Computed values

According to HISS+SOC, Sc2BiS [C2/m] has a mean density of states in a window of roughly ±0.4 eV centred on EF of 0.379 states/eV per atom. At the HSE12s level, a neutral Ta-on-Al antisite (TaAl) (12-fold site) in TaCoAl5 [P4/mmm] (28-atom cell) shows a mean density of states in a window of roughly ±0.4 eV centred on EF of 0.365 states/eV per atom.